Computed values

When an In atom (neighbours O at 2.10, 2.13, 2.17, 2.17, 2.48 and 2.50 Å; nearest metal Zn at 3.10 Å; 4.75 Å from the defect) at an O vacancy (charge +1; the missing O was bonded to 2 In and 1 Zn; nearest metals Zn at 1.7 Å, In at 2.1 Å, In at 2.1 Å, Zn at 2.9 Å and Zn at 3.2 Å) in amorphous In-Zn oxide (In:Zn = 1:2) is calculated with LAK on r2SCAN geometries (remark: a learned potential made the glass; this form is never the stable one in HSE06), the net s spin on the atom (in its PAW sphere) is 0.002 electrons, the net p spin on the atom (in its PAW sphere) is 0.002 electrons and the net d spin on the atom (in its PAW sphere) is 0.000 electrons. When vacancy-assisted Ru migration in tetragonal tungsten disilicide [I4/mmm] (occupying the W lattice site, associated with a missing W atom) is calculated with PBEsol on r2SCAN geometries (remark: not checked against measurements; an upper bound; activation energies built on it missed their lab check), the migration barrier (within the (001) plane) is 6.81 eV, the upper bound on the migration barrier (in all three dimensions) is 8.49 eV and the top of the highest hop in which the guest moves (above the lowest guest-vacancy pair) is 5.10 eV. We ran r2SCAN+rVV10 on Cl at the Ir(111)/bilayer graphene coincidence interface (one solute in every 0.83 nm², 13:16 surface cells coincident, 13.9° twist, graphene lattice strained by -0.5% and -0.5%) (remark: not checked against measurements; an idealized interface, with no sites tried inside the graphene) and found that its free-surface segregation energy from a substitutional site in bulk Ir (negative if bound) (solute on the Ir fracture surface) is -6.38 eV. We ran DD-r2SCAN on Ir in an interstitial position (Irᵢ) in diamond cubic silicon (spin magnetic moments of 0 and 1 μB in charge states +1 and 0, respectively) (remark: the spin is unsure; such barriers missed their lab check, and real ones can be far lower) and found that its Marcus capture barrier (electron capture at charge +1) is 1.67 eV and its Marcus capture barrier (hole capture at charge 0) is 0.06 eV. We ran HSE06 hybrid DFT on a substitutional Mg impurity at the Zn site neighboring F in an interstitial position (Mg_{Zn}–Fᵢ) in monoclinic IGZO [P2/m] (Ga and Zn ordered in rows, charge 0, spin 1/2, about C1 symmetry, nucleus: O with 1 Ga at 1.88 Å and 2 Zn at 1.97 to 2.02 Å, 2.27 Å from the atom with the most spin) (remark: a lower, rearranged state exists) and found that its isotropic ¹⁷O hyperfine coupling a is -75.0 MHz, its axial ¹⁷O hyperfine coupling b (A∥ = a + 2b) is -52.9 MHz, its quadrupole coupling eQVzz/h of ¹⁷O is -4.31 MHz, its field-gradient asymmetry η is 0.83, its net spin on the atom (in its Voronoi cell) is 0.317 electrons and its net s spin on the atom (in its PAW sphere) is 0.011 electrons. We ran PBE0-D3(BJ)//ωB97X-D3(BJ) on H⁻ formation from gaseous AlH₂(OH₂) by electron-induced ion-pair dissociation, leaving AlH(OH₂)⁺ (remark: not checked against measurements) and found that its thermochemical threshold energy at 0 K is 8.47 eV. When the reaction EtOH → C2H5O* + H* (by C-H scission; EtOH = ethanol) on bare Co(0001) (0.84 nm² cell, gas at 10 Pa) is calculated with transition-state theory on r2SCAN+rVV10 (remark: this method missed its lab check on sticking probabilities; assumes that the H is carried off), the log10 of the net rate per site in s⁻¹, ignoring competing reactions (150 °C) is -0.7, the log10 of the net rate per site in s⁻¹, ignoring competing reactions (250 °C) is -0.6, the log10 of the net rate per site in s⁻¹, ignoring competing reactions (350 °C) is -0.5 and the log10 of the net rate per site in s⁻¹, ignoring competing reactions (450 °C) is -0.4. We ran r2SCAN meta-GGA on an H atom (neighbours In at 1.82 Å (which has 4 O), In at 1.94 Å (4 O); nearest O at 2.58 and 2.58 Å) at an O vacancy holding one H (charge +1; as H on metal; the missing O was bonded to 3 In and 1 Ga; nearest metals In at 2.0 Å, In at 2.2 Å, In at 2.3 Å, Ga at 2.8 Å and Zn at 3.2 Å) in amorphous oxide with a metal composition of In:Ga:Zn = 3:1:2 (remark: such values missed their lab check, which had only other elements; a learned potential made the glass) and found that its quadrupole coupling C_Q of ²H is 0.051 MHz and its field-gradient asymmetry η is 0.58. We ran r2SCAN on HSE06 geometries on a substitutional N impurity at the O site neighboring a substitutional N impurity at the O site (N_{O}–N_{O}) in B4 zinc oxide (charge -1, spin 1/2, about Cs symmetry, nucleus: Zn with 1 N at 1.94 Å and 3 O at 1.99 to 2.02 Å, 1.94 Å from the atom with the most spin, mean of 2 alike) (remark: the isotropic part lacks core polarization) and found that its isotropic ⁶⁷Zn hyperfine coupling a is -0.20 MHz and its axial ⁶⁷Zn hyperfine coupling b (A∥ = a + 2b) is 3.21 MHz. When the etch step (*GeH)(*Si)2SiF + HF(g) → (*Si)2SiF2 + *GeH2 (HF breaking the Si-Ge dimer bond) on H-terminated Si₀.₅Ge₀.₅(100)-(2×1) with one H per dimer atom (Si site with initial bond lengths Si–F 1.62 Å, Si–Si 2.35 and 2.36 Å, Si–Ge 2.46 Å, cleavage of the 2.46 Å bond, 1.22 nm² surface cell) is calculated with r2SCAN+rVV10 (remark: not checked against measurements; one random arrangement of the alloy), the adsorption energy before reaction (negative if bound) is -0.40 eV and the reaction energy (from the separated reactants to the product) is -1.51 eV. We ran PBE0-D3(BJ)//ωB97X-D3(BJ) on the gas-phase dissociative electron attachment e⁻ + Ti(NMe2)(OH) → Ti(OH) + NMe2⁻ (remark: not checked against measurements; a ground state's spin is unsure) and found that its thermochemical threshold energy at 0 K is 3.09 eV. We ran r2SCAN on HSE06 geometries on Al on Si's site next to interstitial H in β-Si3N4 [P63/m] (charge -1, spin 1/2, about Cs symmetry, nucleus: N with 3 Si at 1.73 to 1.75 Å, 2.46 Å from the atom with the most spin) (remark: this charge is never the stable one) and found that its quadrupole coupling eQVzz/h of ¹⁴N is -2.27 MHz and its net spin on the atom (in its Voronoi cell) is 0.044 electrons.